We ran r2SCAN+U with the gap of HSE06, with independent particles on rhombohedral LaCuO$_{3}$ (gap: HSE06, wavelength: 400, period: 110, width: 33, height: 164) and found that its 400 nm refractive index (RI) of the film is 2.31 and its optical constant k of the film at 400 nm is 2.65.